DFT results

SevenNet-l3i5 (machine-learned potential) predicts that HgZn3SeTe3 (Pmm2) (+1.12% shear strain between [100] and [010]) (remark: without LO-TO splitting) has a highest optical phonon frequency at Γ of 183 cm^-1.